DFT results

RPBE on rescaled rev-vdW-DF2 geometries gives C in place of one Ta atom 4.0 Å below the Al-terminated Al3Ta(110) surface (C relaxes off the site) (remark: the same calculation in rev-vdW-DF2 missed its lab check on pure metals) an energy cost of replacing one tantalum atom by carbon, relative to gaseous CH4 less 2 H2 and to solid tantalum of 4.72 eV.